Computed values

Within r2SCAN, Ti substituting for Sc at the Σ3 (112)[1-10] symmetric tilt grain boundary in L12 Al3Sc (substituting on the most open Sc site, one solute atom per 1.64 nm²) (remark: not checked against measurements) is found to have a bulk-to-segregation-site energy difference for the solute, substitutional in bulk Al3Sc as reference (negative = exothermic segregation) of 0.10 eV.